formula & symmetry & system & functional & remark & result \\
\hline
gas-phase dissociative ionization e⁻ + 2-C4F8 → CF3CFCCF3⁺ (rearranged) + F + 2 e⁻ & - & parent molecule: (E)-octafluoro-2-butene & B2GP-PLYP-D3(BJ)//ωB97X-D3(BJ) & this method's mean absolute error is over its lab check's limit & 0 K thermochemical limit for the reaction 13.17 eV \\
TiSi2 & Cmcm & randomly placed interstitial O atoms, 12.1 per 100 lattice sites & DFT-PBEsol & a cell changed shape, which a film might not allow & N(EF) 0.40 states/(eV atom) \\